Simulation summary

formula & case & method & average nearest-neighbour interatomic distance [Å] & z$_{max}$ − z$_{min}$ of the atomic positions [Å] & shortest S–neighbor distance in the first coordination shell [Å] & largest S–ligand distance in the first coordination shell [Å] \\
\hline
GaS & 2D slab, isotropic in-plane strain of +1.5% & PBE & 2.374 & 4.597 & 2.374 & 2.374 \\